crystal	system	theory	remark	reaction threshold energy from thermochemistry at 0 K [eV]
HfF2⁻ formation by electron attachment to gas-phase HfOF2 with loss of a neutral oxygen atom	-	PBE0-D3(BJ)//ωB97X-D3(BJ)	not checked against measurements	5.94
AsF3⁻ formation by electron attachment to gas-phase AsOF3 with loss of a neutral oxygen atom	-	B2GP-PLYP-D3(BJ)//ωB97X-D3(BJ)	not checked against measurements	2.10
gas-phase dissociative ionization e⁻ + HtBu-amd → (CH3)3CNHC(CH2)NC(CH3)3 + H⁺ + 2 e⁻	parent molecule: N,N'-di-tert-butylacetamidine	ωB97M-V//ωB97X-D3(BJ)	-	17.55
gas-phase ion-pair formation e⁻ + GaMe2Cl → GaMeCl⁺ + CH3⁻ + e⁻	-	r2SCAN-D4//ωB97X-D3(BJ)	not checked against measurements	10.16
gas-phase dissociative electron attachment e⁻ + SeMe(iPr) → Se(iPr) + CH3⁻	-	CCSD(T)//ωB97X-D3(BJ)	not checked against measurements	2.59
I⁺ fragment ion production via e⁻ + GaClI → GaCl + I⁺ + 2e⁻ in the gas phase	-	ωB97M-V//ωB97X-D3(BJ)	not checked against measurements	11.08
gas-phase ion-pair formation e⁻ + HfI(NMe2) → Hf(NMe2)⁺ + I⁻ + e⁻	-	B2GP-PLYP-D3(BJ)//ωB97X-D3(BJ)	not checked against measurements	6.73
F⁺ fragment ion production via e⁻ + TaFCl4 → TaCl4 + F⁺ + 2e⁻ in the gas phase	-	r2SCAN-D4//ωB97X-D3(BJ)	not checked against measurements	23.03
gas-phase dissociative ionization e⁻ + RhMe(CO)4 → Rh(CO)4⁺ + CH3 + 2 e⁻	-	B2GP-PLYP-D3(BJ)//ωB97X-D3(BJ)	not checked against measurements	8.85
gas-phase dissociative ionization e⁻ + ZrCp(NH2)3 → ZrCp(NH2)2 + NH2⁺ + 2 e⁻	-	ωB97M-V//ωB97X-D3(BJ)	not checked against measurements	15.13
gas-phase dissociative ionization e⁻ + InH2(OEt) → InH2⁺ + OEt + 2 e⁻	-	r2SCAN-D4//ωB97X-D3(BJ)	not checked against measurements; a structure keeps a stray imaginary mode	9.90
SbH(SH)⁻ formation by electron attachment to gas-phase SbH2(SH) with loss of a neutral hydrogen atom	-	ωB97M-V//ωB97X-D3(BJ)	not checked against measurements	1.14
Cl⁻ production by DEA to gas-phase TiOCl2 with TiOCl as the neutral fragment	-	CCSD(T)//ωB97X-D3(BJ)	not checked against measurements; some of this molecule's thresholds have a large triples correction	1.25
gas-phase dissociative ionization e⁻ + InMe2(dmae) → InMe(dmae) + CH3⁺ + 2 e⁻	dmae: 2-dimethylaminoethoxo	PBE0-D3(BJ)//ωB97X-D3(BJ)	not checked against measurements	12.65
the gas-phase ion-pair formation e⁻ + PbCl3 → PbCl2⁺ + Cl⁻ + e⁻	-	r2SCAN-D4//ωB97X-D3(BJ)	not checked against measurements	7.54
gas-phase ion-pair formation e⁻ + V(OMe)3 → V(OMe)2⁺ + OCH3⁻ + e⁻	-	B2GP-PLYP-D3(BJ)//ωB97X-D3(BJ)	not checked against measurements	8.91
the gas-phase dissociative ionization e⁻ + HfCl3(OH) → HfCl2(OH) + Cl⁺ + 2 e⁻	-	CCSD(T)//ωB97X-D3(BJ)	not checked against measurements	18.15
gas-phase dissociative electron attachment e⁻ + Ir(acac)(cod) → Ir(acac)⁻ + cod	acac: acetylacetonato, cod: 1,5-cyclooctadiene	ωB97M-V//ωB97X-D3(BJ)	not checked against measurements; a ground state's spin is unsure	4.31
O⁻ production by DEA to gas-phase ReO(NH2) with Re(NH2) as the neutral fragment	-	r2SCAN-D4//ωB97X-D3(BJ)	not checked against measurements	5.75
the gas-phase dissociative electron attachment e⁻ + Ta(NEt)Br3 → Ta(NEt)Br2⁻ + Br	-	r2SCAN-D4//ωB97X-D3(BJ)	not checked against measurements; a ground state's spin is unsure	2.92
the gas-phase dissociative ionization e⁻ + GaMe2(OtBu) → GaMe2 + OtBu⁺ (rearranged) + 2 e⁻	-	PBE0-D3(BJ)//ωB97X-D3(BJ)	not checked against measurements	9.84
the gas-phase dissociative electron attachment e⁻ + V(OiPr)3 → V(OiPr)2⁻ + OiPr	-	PBE0-D3(BJ)//ωB97X-D3(BJ)	not checked against measurements	3.21
gas-phase ion-pair formation e⁻ + SiH3(nBu) → SiH3⁻ + nBu⁺ (rearranged) + e⁻	-	PBE0-D3(BJ)//ωB97X-D3(BJ)	not checked against measurements	9.18
the gas-phase dissociative ionization e⁻ + SiCl(NMe2)2 → Si(NMe2)2⁺ + Cl + 2 e⁻	-	r2SCAN-D4//ωB97X-D3(BJ)	not checked against measurements	10.40